Calculated properties

## Hf3SiO8 (space group I-42m), cell parameters taken from Hf3GeO8
PET-OMAD-S (machine-learned potential) results
min. optical phonon freq. at Γ (imag. as negative): 85.65 cm^-1

## W3Sn (space group Pm-3n)
PET-OMat-S (machine-learned potential) results
min. optical phonon freq. at Γ (imag. as negative): 72.94 cm^-1

## Li2AuCuTe2 (space group P-6m2)
MACE-MPA-0 (machine-learned potential) results
min. optical phonon freq. at Γ (imag. as negative): -82.12 cm^-1

## CsTlHfF6 (space group P312)
PET-MAD-S 1.6 (machine-learned potential) results
min. optical phonon freq. at Γ (imag. as negative): -41.87 cm^-1

## V3Cr2W7 (space group Immm), (100) in-plane biaxial strain of +3.6%
PET-OMAD-S (machine-learned potential) results
min. optical phonon freq. at Γ (imag. as negative): 106.8 cm^-1

## Ba2AgN (space group R3m)
PET-OMat-S (machine-learned potential) results
min. optical phonon freq. at Γ (imag. as negative): 49.18 cm^-1

## Zn4S2SeTe (space group R3m)
DFT-PBEsol results
min. optical phonon freq. at Γ (imag. as negative): 44.30 cm^-1

## BeO (space group I4/m)
DFT-PBEsol results
min. optical phonon freq. at Γ (imag. as negative): 239.4 cm^-1
direction-averaged lattice contribution to the thermal conductivity at 300 K: 111.7 W/mK
lattice thermal conductivity perpendicular to the c axis at 300 K: 95.03 W/mK
c-axis lattice thermal conductivity at 300 K: 145.0 W/mK
mean κ_lat of the monoisotopic crystal at T = 300 K: 112.1 W/mK
experiment: BeO (P63mc): thermal conductivity = 2.5 W/(cm K) (approximate); BeO (alpha, P63mc): thermal conductivity = 2.72 W/(cm K) (300 K); BeO (bromellite, P63mc): thermal conductivity = 370 W/(m K) (in the basal plane)

## SrAu4Ag (space group F-43m)
DFT-PBEsol results
min. optical phonon freq. at Γ (imag. as negative): 50.84 cm^-1
e-ph coupling constant: 0.337
electron mean free path at 300 K: 10.37 nm

## Sr4GeTe5 (space group I4/mmm)
DFT-PBEsol results
min. optical phonon freq. at Γ (imag. as negative): -119.1 cm^-1

## GaAlB2P4 (space group Pm)
MACE-MPA-0 (machine-learned potential) results
min. optical phonon freq. at Γ (imag. as negative): 66.50 cm^-1

## KGeNO (space group Pmmn)
DFT-r2SCAN results
min. optical phonon freq. at Γ (imag. as negative): -390.5 cm^-1